Mg2HfN2 in P-3m1, compare: mixture by GGA-PBEsol -> GGA-PBEsol atomic volume 13.28 Å³/atom, PBEsol formation enthalpy ΔHf at 0 K -1.160 eV per atom